DFT results

- tetragonal Li3V4As4 [P4mm]: r2SCAN formation energy from the elements -0.57 eV atom⁻¹
- orthorhombic Cs2FeO3 [Cmcm]: r²SCAN+U formation energy from the elements -1.54 eV atom⁻¹
- tetragonal FrVOF3 [P4bm]: r²SCAN+rVV10 formation energy from the elements -3.07 eV atom⁻¹
- Cu2BI5 [C2]: r²SCAN+rVV10 formation energy from the elements -0.09 eV atom⁻¹
- β-BBO (barium borate): HSE06 formation energy from the elements -2.80 eV atom⁻¹
- trigonal Cr2Ru2C [P-3m1]: r2SCAN formation energy from the elements 0.07 eV atom⁻¹
- orthorhombic TlMnO4 [Pnma]: r²SCAN+U formation energy from the elements -1.02 eV atom⁻¹
- monoclinic Cs2Sn2S5 [C2]: r²SCAN+rVV10 formation energy from the elements -0.92 eV atom⁻¹
- LiClO4·H2O [P1]: r²SCAN+rVV10 formation energy from the elements -0.81 eV atom⁻¹ [experiment: LiClO4(H2O)1 (phase not stated): formation enthalpy = -166.6 kcal/mol (298 K)]
- orthorhombic BaHfSe2S [Pnma]: r²SCAN+rVV10 formation energy from the elements -2.02 eV atom⁻¹
- rhombohedral MgTiN2 [R-3m]: HSE06 formation energy from the elements -1.45 eV atom⁻¹
- α-Al2O3 [R-3c]: r²SCAN+U formation energy from the elements -3.40 eV atom⁻¹ [experiment: formation enthalpy = -3.4735 eV/atom (rhombohedral, 298 K)]